{"compound": "Ba₂MnO₃", "space_group": "C2/c", "system": "neutral interstitial O, cell size N_atoms = 24", "method": "PBEsol+U", "remark": "not the ground state", "total magnetization of the cell [Bohr magnetons]": 18, "maximum local spin moment [Bohr magnetons]": 4.532}
{"compound": "body-centered tetragonal ZnO", "system": "O-site P, +3% (001) epitaxial strain, dopant fraction 1/16", "method": "PBEsol", "total magnetization of the cell [Bohr magnetons]": 1, "maximum local spin moment [Bohr magnetons]": 0.214}
{"compound": "α-Bi2SeO5", "space_group": "Aem2", "system": "Ge substituting for Bi (3-fold site), 1 in 8", "method": "LDA", "total magnetization of the cell [Bohr magnetons]": 0.999, "maximum local spin moment [Bohr magnetons]": 0.209}
{"compound": "baddeleyite-type HfO₂", "system": "O-site N (4-fold site), N doping level: 6.25%", "method": "optB88-vdW", "total magnetization of the cell [Bohr magnetons]": 1, "maximum local spin moment [Bohr magnetons]": 0.555}
{"compound": "Hf₃ZrO₈", "space_group": "Pmm2", "system": "Hf-site Y (site 1 of 2), sublattice concentration 1/6", "method": "LDA", "remark": "doubtful", "total magnetization of the cell [Bohr magnetons]": 0.276, "maximum local spin moment [Bohr magnetons]": 0.032}
{"compound": "FeSi-type OsSi", "system": "neutral Si-on-Os antisite, cell size N_atoms = 32", "method": "HSE06", "remark": "doubtful", "total magnetization of the cell [Bohr magnetons]": 0.488, "maximum local spin moment [Bohr magnetons]": 0.154}
{"compound": "CsAs₄F₁₃", "space_group": "I4̄", "system": "F-site S (site 2 of 4), sublattice concentration 1/26", "method": "PBEsol", "total magnetization of the cell [Bohr magnetons]": 1, "maximum local spin moment [Bohr magnetons]": 0.291}
{"compound": "SnSi₉", "space_group": "Cm", "system": "neutral Si vacancy (site 8 of 9), cell size N_atoms = 30", "method": "PBEsol", "remark": "doubtful: the moment doesn't fit the electron count, so bands are partly filled on this k-mesh", "total magnetization of the cell [Bohr magnetons]": 0.645, "maximum local spin moment [Bohr magnetons]": 0.087}
{"compound": "YCuZnP₂", "space_group": "P3m1", "system": "Y-site Hf, sublattice concentration 1/6", "method": "HSEsol", "remark": "doubtful", "total magnetization of the cell [Bohr magnetons]": 0.493, "maximum local spin moment [Bohr magnetons]": 0.075}
{"compound": "WMoS₂Se₂", "space_group": "P3m1", "system": "neutral S vacancy (site 2 of 4), cell size N_atoms = 36", "method": "PBE+D3(BJ)", "remark": "doubtful", "total magnetization of the cell [Bohr magnetons]": 0.112, "maximum local spin moment [Bohr magnetons]": 0.030}
{"compound": "Al₄BAs₅", "space_group": "Cm", "system": "Al-site Ti (site 3 of 4), sublattice concentration 1/12", "method": "r2SCAN", "remark": "doubtful: the moment doesn't fit the electron count, so bands are partly filled on this k-mesh", "total magnetization of the cell [Bohr magnetons]": 0.876, "maximum local spin moment [Bohr magnetons]": 0.748}
{"compound": "Sn₃GeO₈", "space_group": "Pmmm", "system": "neutral Sn vacancy (site 2 of 3), cell size N_atoms = 24", "method": "PW91", "total magnetization of the cell [Bohr magnetons]": 3.929, "maximum local spin moment [Bohr magnetons]": 0.588}